Within PBEsol, Ni3Se8 (R-3, no. 148) is found to have a bulk modulus B0 of 73 GPa.